r2SCAN with semicore states predicts that a Zn atom (bonded to 4 O at 1.92 to 2.10 Å) (the lower in coupling of 2 such) in a-Ga-Zn-O (cation ratio Ga:Zn = 1:2) (pristine structure from quench run 6) (remark: such values missed their lab check; a learned potential made the glass) has a ⁶⁷Zn C_Q of -12.0 MHz.
r²SCAN gives a Zn atom (bonded to 4 O; to 5 O without the defect; 3.87 Å from the defect) at an O vacancy holding one H (charge +1; as H on metal; the missing O was bonded to 2 In and 2 Zn; nearest metals Zn at 2.0 Å, In at 2.1 Å, In at 2.1 Å, Ga at 3.7 Å and Ga at 3.7 Å) in amorphous In-Ga-Zn-O (In:Ga:Zn = 5:1:6) (remark: such values missed their lab check; a learned potential made the glass; includes a lasting rearrangement of the glass) a ⁶⁷Zn C_Q of 25.6 MHz and an asymmetry parameter of the nuclear quadrupole interaction of 0.76.
HSE06 on r2SCAN geometries gives a Zn atom (with a share of the trapped electrons; neighbours O at 1.94 and 1.97 Å; nearest metal Ga at 2.49 Å; 1.16 Å from the defect) at an O vacancy with one H 3.6 Å away (charge -1; as H on metal; the missing O was bonded to 1 Ga and 3 Zn; the metals nearest to the vacant site are Zn at 1.2 Å, Ga at 1.6 Å, Zn at 2.4 Å, Ga at 3.0 Å and Ga at 3.5 Å) in amorphous In-Ga-Zn-O (In:Ga:Zn = 1:3:2) (remark: such values missed their lab check; a learned potential made the glass; metals trap two of the electrons, and in HSE06 such forms are almost never as stable as charge +1) a ⁶⁷Zn C_Q of 43.6 MHz and an asymmetry parameter of the nuclear quadrupole interaction of 0.44.
LAK on r2SCAN geometries gives a Zn atom (bonded to 5 O; to 4 O without the defect; 3.44 Å from the defect) at interstitial H (charge -1; as H on metal; nearest metals In at 1.8 Å, Zn at 1.9 Å, Zn at 2.1 Å, In at 2.9 Å and In at 2.9 Å) in a-In-Zn-O (cation ratio In:Zn = 1:2) (remark: such values missed their lab check; a learned potential made the glass; usually not the lowest form at this charge) a ⁶⁷Zn C_Q of -18.5 MHz.
r2SCAN with semicore states gives a Zn atom (bonded to 6 O at 2.00 to 2.39 Å) in amorphous In-Ga-Zn-O (In:Ga:Zn = 3:1:1) (pristine structure from quench run 8) (remark: such values missed their lab check; a learned potential made the glass) a ⁶⁷Zn C_Q of -17.6 MHz.
HSE06 on r2SCAN geometries predicts that a Zn atom (bonded to 4 O; to 5 O without the defect; 2.40 Å from the defect) at an O vacancy (charge +2; the missing O was bonded to 1 In, 1 Ga and 2 Zn; nearest metals Zn at 2.2 Å, Ga at 2.3 Å, Zn at 2.4 Å, In at 2.6 Å and Zn at 3.4 Å) in amorphous In-Ga-Zn-O (In:Ga:Zn = 2:1:3) (remark: such values missed their lab check; a learned potential made the glass) has a ⁶⁷Zn C_Q of 35.9 MHz.
LAK on r2SCAN geometries predicts that a Zn atom (neighbours O at 1.89, 1.92 and 1.97 Å; nearest metal Zn at 2.82 Å; 2.06 Å from the defect) at an O vacancy (charge +2; the missing O was bonded to 4 Zn; nearest metals Zn at 2.1 Å, Zn at 2.4 Å, Zn at 2.6 Å, Zn at 3.0 Å and Ga at 3.2 Å) in amorphous Ga-Zn oxide (Ga:Zn = 1:5) (remark: such values missed their lab check; a learned potential made the glass; includes a lasting rearrangement of the glass) has a ⁶⁷Zn C_Q of 51.8 MHz and an asymmetry parameter of the nuclear quadrupole interaction of 0.21.
r²SCAN predicts that a Zn atom (bonded to 4 O; 3.58 Å from the defect) at an O vacancy (charge +2; the missing O was bonded to 3 Ga; nearest metals Ga at 2.5 Å, Ga at 3.3 Å, Zn at 3.3 Å, Zn at 3.4 Å and Ga at 3.5 Å) in a-Ga-Zn-O (cation ratio Ga:Zn = 2:1) (remark: such values missed their lab check; a learned potential made the glass; includes a lasting rearrangement of the glass) has a ⁶⁷Zn C_Q of -21.7 MHz and an asymmetry parameter of the nuclear quadrupole interaction of 0.70.